Computed values

HSE06 gives NaYS2 (R-3m) a heat of formation of -2.1 eV atom⁻¹.